CF adsorbed on hydroxylated anatase TiO2(001), with 4.7 terminal OH per nm², coverage 0.78 per nm², reacted: split into CO (with O from the surface, unbound) and F (on Ti), 1 C-F bond opened | r2SCAN+rVV10 (remark: not checked against measurements; electrons probably enter the slab's conduction band, so it's sensitive to the cell and method; the real surface's reconstruction is left out; other products may be lower) | reactive adsorption energy from the gas (negative if exothermic): -4.34 eV
zircon (ZrSiO4), P_{O} defect | DD-RSH-CAM (remark: this method missed its lab check) | transition level above valence band (+5/+3): 3.77 eV | transition level below conduction band (+5/+3): 4.23 eV | transition level above valence band (+3/+1): 3.88 eV | transition level below conduction band (+3/+1): 4.12 eV | transition level above valence band (+1/0): 4.48 eV | transition level below conduction band (+1/0): 3.52 eV
bare Ru(0001), C atom (bonded to O and Co, and to 3 Ru of the surface; one of 4 alike) of intact adsorbed dicobalt hexacarbonyl tert-butylacetylene, coverage 0.63 per nm² | RPBE ΔSCF on r2SCAN+rVV10 geometries (remark: not checked against measurements; partly dissociated, with a bond stretched by over 18%) | core-level C 1s binding-energy shift (relative to C bonded to O and Co in gaseous CCTBA, a mean over 6 such atoms, after adding the adsorbate-free surface's work function): -2.77 eV
F out-diffusion at the Al-terminated θ-CuAl2(001) surface, 1.4 × 10¹⁴ F atoms/cm², migration from the most favorable site 2.15–5 Å deep to the most favorable one no deeper than 2.15 Å | BEEF-vdW on rescaled rev-vdW-DF2 geometries (remark: not checked against measurements) | overall barrier (without zero-point energy): 0.62 eV
monoclinic ZrO2 [P21/c], Se on O's site, charge +3, spin 1/2, on the O site with 3 Zr at a mean 2.09 Å, about C1 symmetry, nucleus: Zr with 7 O at 2.03 to 2.30 Å and 1 Se at 3.54 Å, 3.54 Å from the atom with the most spin | DD-PBE0 on HSE06 geometries (remark: this charge is never the stable one) | net spin on the atom (in its Voronoi cell): 0.004 electrons
cassiterite (tin dioxide), Mg_{i} defect, charge state +2, free-carrier scattering neglected, defect concentration 1 × 10²⁰ cm⁻³ | r2SCAN + T-matrix and Boltzmann transport (remark: this method missed its lab check on dopants that give free carriers; the defect's scattering is probably a little low) | mean phonon-defect scattering rate from the force-constant change alone (1.5 THz): 2.3 ns⁻¹ | mean phonon-defect scattering rate from the force-constant change alone (2 THz): 8.7 ns⁻¹ | mean phonon-defect scattering rate from the force-constant change alone (3 THz): 68 ns⁻¹ | mean phonon-defect scattering rate from the force-constant change alone (4 THz): 84 ns⁻¹ | mean phonon-defect scattering rate from the force-constant change alone (6 THz): 110 ns⁻¹ | mean phonon-defect scattering rate from the force-constant change alone (8 THz): 130 ns⁻¹
the gas-phase dissociative ionization e⁻ + SbCl2(NEt2) → SbCl(NEt2) + Cl⁺ + 2 e⁻ | CCSD(T)//ωB97X-D3(BJ) (remark: not checked against measurements) | thermochemical threshold energy at 0 K: 16.40 eV
interstitially incorporated Zr in amorphous W39Si23N38, starting positions at the largest voids, after relaxation, mean over sites | PBEsol on r2SCAN geometries (remark: not checked against measurements; a learned potential made the glass; the glass settled further at some sites) | solution energy (against bulk Zr): -2.24 eV
substrate-free 1L 2H-MoTe2 containing an intralayer Pt interstitial | rev-vdW-DF2 | most stable charge with Fermi level in mid gap: 0.00 e
zinc-blende GaAs [F-43m], Os on Ga's site, net spin 0 μB at charge +1 and 1 μB at charge 0 | DD-r2SCAN (remark: such barriers missed their lab check, and real ones can be far lower) | Marcus capture barrier (electron capture at charge +1): 0.33 eV | classical capture barrier from the configuration-coordinate curves (hole capture at charge 0): 0.75 eV | Marcus capture barrier (hole capture at charge 0): 0.62 eV
cubic BN (F-43m) with Se at 3.12% of the N positions and a dopant density of 2.7 × 10²¹ /cm³, regularly spaced neutral dopants, constrained to the pristine r2SCAN cell, no SO coupling | r2SCAN (remark: not checked against measurements; the Fermi level is uncertain) | Fermi level above the conduction band edge: 0.648 eV
Si(111), with one OH on each top Si atom, etch step (*Si)3Si(OH) + H2O(g) → (*Si)2Si(OH)2 + *SiH (H2O breaking the Si-Si back bond), 1.15 nm² cell | r2SCAN+rVV10 (remark: its k-points omit Γ, so the gap may be too wide) | highest occupied level of the slab (before the step, relative to vacuum): -4.56 eV | lowest unoccupied level of the slab (before the step, relative to vacuum): -3.26 eV
complex of one nitrogen vacancy and 2 hydrogen atoms near the interface of Al2O3 on GaN(0001), N-face GaN(000-1)/Al2O3, interface no. 2, 0.9 Å on the GaN side | r2SCAN (remark: one site in one model; a metastable level in HSE06; the passivant doesn't stay bonded at the defect; includes a wider rearrangement of the stack; the defect moves or rebonds away from this site; an unsure charge correction; the same calculation in HSE06 missed its lab check) | transition level above valence band of GaN (+5/+4): 1.68 eV
ferroelectric orthorhombic hafnium oxide, C_{O} defect, O sublattice position coordinated by 4 Hf atoms, mean separation 2.18 Å, total spin magnetization 0 μB (charge state +4), 1 μB (charge state +3), metastable state of the +3 defect | r2SCAN (remark: it has rearranged away from the named sites; such values missed their lab check) | relaxation energy (charge +4, from the geometry of charge +3): 1.31 eV | Huang Rhys factor (charge +4, from the geometry of charge +3): 64 | effective phonon energy (charge +4, along the +4/+3 configuration coordinate): 17 meV | effective phonon energy (charge +3, along the +4/+3 configuration coordinate): 17 meV | emission width at 0 K (hole capture at charge +3): 0.46 eV
the reaction CO* → C* + O* on Ir(111) precovered with 3.9 CO per nm², 1.03 nm² cell | harmonic transition-state theory on optB88-vdW//rev-vdW-DF2 (remark: the same calculation in rev-vdW-DF2 missed its lab check on clean surfaces' barriers) | log10 of the forward rate constant in s⁻¹ (200 °C): -21.9 | log10 of the forward rate constant in s⁻¹ (300 °C): -15.9 | log10 of the forward rate constant in s⁻¹ (400 °C): -11.8 | log10 of the backward rate constant in s⁻¹ (300 °C, per site at unit coverages): -3.8 | log10 of the reaction probability per collision from the gas (300 °C, if the layer doesn't block it): -16.0
polar orthorhombic (Pca21) HfO2 with Ce on 12.5% of the cation sites, clamped to the polar phase's (111) plane at -2% biaxial strain, in its own lowest orientation, one quasi-random Hf28Ce4O64 cell | r2SCAN (remark: not checked against measurements) | energy relative to the polar Pca21 film: -0.4 meV per formula unit